Simulation summary

[r2SCAN+rVV10] bare CoSi2(111), ending in a Si-Co-Si trilayer, surface Co atom (bonded to 7 Si, and to Br of the adsorbate; 0.5 Å below the adsorbate-free surface's top heavy atom; one of 2 alike) beside intact adsorbed TiBr4, coverage 0.91 per nm² (remark: partly dissociated, with a bond stretched by over 18%; at best metastable, as a reacted form is lower): smallest bond length d(Co–Si) = 2.27 Å, longest Co-Si bond distance = 2.38 Å, surface–adsorbate Co–Br bond length = 2.66 Å